{"formula": "InGaAl2Se6", "sg": "P1, No. 1", "case": "Ti-on-Al substitution (site 1 of 2), 16.7% Ti", "xc": "PW91", "net μ_spin per cell [Bohr magnetons]": 0.999, "highest spin moment of any atom [Bohr magnetons]": 0.752}
{"formula": "In2Al4P3As3", "sg": "Cm, No. 8", "case": "neutral P on the Al site (site 3 of 4), 36-atom cell", "xc": "r²SCAN", "average outward relaxation of the first-neighbor shell around the defect [angstrom]": 0.071, "largest displacement magnitude among host-lattice atoms [angstrom]": 0.137}